{"compound": "hexagonal dimanganese phosphide", "system": "(11-21) surface, MnP-terminated, with Mn beneath", "method": "DFT-r2SCAN", "work function [eV]": 4.2}
{"compound": "triclinic In₂O₅P", "space_group": "P-1", "system": "(01-1) surface, O-terminated, with O beneath, from the bulk band edges", "method": "DFT-r2SCAN", "electron affinity [eV]": 4.2}
{"compound": "Y2CoF8", "space_group": "C2/m", "system": "(001) surface, ending in half a plane of Co over F, from the bulk band edges", "method": "r2SCAN+U", "ionization potential [eV]": 7.5}
{"compound": "rhombohedral lead zirconate titanate 50/50 (Pb₂ZrTiO₆)", "space_group": "R3m", "system": "La_Pb, on the 3a site, fractional coordinates 0, 0, 0.5", "method": "DD-RSH-CAM", "remark": "further charges may be stable", "emission width at 300 K (hole capture at charge 0) [eV]": 0.63}
{"compound": "triclinic B₂CuO₁₆S₄", "space_group": "P-1", "system": "(-111) surface, terminated by a half-occupied layer of O, with 2 O, B, O, a half-occupied layer of O and O beneath", "method": "DFT-r2SCAN", "surface energy [J/m²]": 0.3}
{"compound": "trigonal ordered Mg₀.₅Hg₀.₅Se", "space_group": "P3m1", "system": "(10-10) surface, MgSe-terminated, with HgSe beneath, from the bulk band edges", "method": "r2SCAN+rVV10", "electron affinity [eV]": 5.0}
{"compound": "tetragonal Ni₂P₂Sc", "space_group": "I4/mmm", "system": "(103) surface, Ni-terminated, with P beneath", "method": "DFT-r2SCAN", "work function [eV]": 4.3}
{"compound": "MoB", "space_group": "I41/amd", "system": "(001) surface, ending in B over Mo", "method": "DFT-r2SCAN", "surface energy [J/m²]": 2.9}
{"compound": "monoclinic lithium tetrafluoroaurate (LiAuF₄)", "space_group": "C2/c", "system": "S_F, Wyckoff position 8f (0.11, 0.1, 0.68)", "method": "r2SCAN with HSE06 band edges", "unpaired electrons (charge +2)": 1, "unpaired electrons (charge +1)": 0.00, "unpaired electrons (charge 0)": 1, "unpaired electrons (charge -1)": 0.00}
{"compound": "4H-carborundum", "space_group": "P6₃mc", "system": "W_C, on the 2b lattice site, (x, y, z) = (1/3, 2/3, 0.44)", "method": "DFT-HSE06", "remark": "further charges may be stable", "transition level above valence band (+3/+2) [eV]": 0.58, "transition level below conduction band (+3/+2) [eV]": 2.56, "transition level above valence band (+2/+1) [eV]": 1.26, "transition level below conduction band (+2/+1) [eV]": 1.88, "transition level above valence band (+1/0) [eV]": 1.75, "transition level below conduction band (+1/0) [eV]": 1.39, "lab value": "SiC (4H, P63mc): defect level below the conduction band 1.45 eV (for W, deep donor (+/0), approximate optical photoionization threshold, photo-induced absorption threshold)"}
{"compound": "tetragonal thorium nitride iodide (ThNI)", "space_group": "P4/nmm", "system": "Nᵢ", "method": "r2SCAN+rVV10 with HSE06 band edges", "transition level above valence band (+3/+1) [eV]": 0.99, "transition level below conduction band (+3/+1) [eV]": 2.73, "transition level above valence band (+1/0) [eV]": 1.32, "transition level below conduction band (+1/0) [eV]": 2.39, "transition level above valence band (0/-1) [eV]": 1.35, "transition level below conduction band (0/-1) [eV]": 2.37}
{"compound": "La3YO6", "space_group": "Ia-3", "system": "neutral Y vacancy, Y-rich", "method": "DFT-r2SCAN", "defect formation energy [eV]": 13.0}
{"compound": "orthorhombic Sc₇Si₂Te₂", "space_group": "Imm2", "system": "(001) surface, terminated by 2 Sc, with Sc beneath and, on the other side, Te-terminated, with 2 Sc beneath", "method": "DFT-r2SCAN", "mean surface energy [J/m²]": 0.99, "mean tensile surface stress averaged over directions [N/m]": 1.6}
{"compound": "monoclinic Zn(NO₃)₂·2H₂O", "space_group": "P2₁/c", "system": "(100) surface, O-terminated, with H beneath", "method": "r2SCAN+rVV10", "cleavage energy [meV/Å²]": 34.1, "filled surface states above valence top [eV]": 0.22, "tensile surface stress averaged over directions [N/m]": 0.2}
{"compound": "rhombohedral Ba₂LaO₆Sb", "space_group": "R-3", "system": "(01-12) surface, O-terminated, with 2 Ba beneath and, on the other side, terminated by 2 O, with LaSb beneath", "method": "DFT-r2SCAN", "mean surface energy [J/m²]": 0.97, "filled surface states above valence top [eV]": 0.37, "empty surface states below conduction bottom [eV]": 1.76, "mean tensile surface stress averaged over directions [N/m]": 1.3}
{"compound": "(LuₓSc₁₋ₓ)₂Si₂O₇ (x = 0.1)", "space_group": "C2/m", "system": "random substitutional alloy", "method": "DFT-HSE06", "calculated band gap with spin-orbit coupling [eV]": 6.38, "calculated least direct gap [eV]": 6.61, "calculated gap bowing [eV]": 1.02, "bowing with spin-orbit coupling [eV]": 1.23}